Simulation summary

At the HSE12 level, C3Nb3TiW2 in R3 shows a density of states within about 0.2 eV of the Fermi energy of 0.309 states/eV per atom. At the GGA-PBEsol level, Cu4S4Zr in I-42m (remark: doubtful) shows a signed birefringence (nε − nω) of -0.039. According to r2SCANh, CaH6LuNa in P-6 (under biaxial strain of -1.5% in the (0001) plane) has a theoretical lowest direct band-gap energy E_dir of 4.811 eV. At the PET-MAD-S 1.6 (machine-learned potential) level, Hg4Se5TeZn2 in P3m1 (under biaxial strain of +3% in the (10-10) plane) shows a strain energy of 11.77 meV per atom and an avg. in-plane stress (+ = tension) of 2.205 GPa.